Calculated properties

According to r2SCAN+rVV10, Ba2ZrTiS6 in I4/m has a formation energy of -2.05 eV atom⁻¹.